Computed values

Calculations on a neutral S atom on Si's site in clean Si(001)-(2×1) (2.36 nm² surface cell) with r2SCAN+rVV10 (remark: this method missed its lab check; the reference's carrier lies at the surface, so it depends on that one's depth) yield an energy of the atom in the outermost layer relative to the ninth layer of -3.10 eV and an E_seg, 9th → 2nd layer (negative if favorable) of -1.21 eV.